Calculated properties

When a PdAu4In(100) slab [C2/m, no. 12] (d_slab = 17.4 Å) is calculated with DFT-HSE06 (remark: doubtful: it includes the strain energy of another functional's geometry), the surface energy is 0.99 J/m².

When a (010)-cut slab of AlCu (slab thickness of about 8 Å, indexed in the ordered cell, Al atoms nearest the surface replaced with In) is calculated with DFT-PBEsol, the work function is 4.33 eV.

When a double perovskite strontium cobalt tungstate(100) slab [I4/m, no. 87] (d_slab = 5.5 Å) is calculated with DFT-r2SCAN (remark: not the ground state), the computed band gap is 1.41 eV.

We ran DFT-r2SCAN on Dy2CuGa [P4/mmm, no. 123] (remark: not the ground state) and found that its density of states within about 0.2 eV of the Fermi level is 2.601 states/eV per atom, its mean Fermi velocity is 0.968 10⁵ m/s, its spin polarisation near the Fermi level is -76.04 % and its largest spin moment on one atom is 4.843 μB.